Calculated properties

When 3-fold coordinated V_O in HfO2 for Δμ(O) = −3.7 eV is calculated with DFT-HSE06 (remark: Fermi level 2 eV below the conduction edge), the formation energy is 2.53 eV.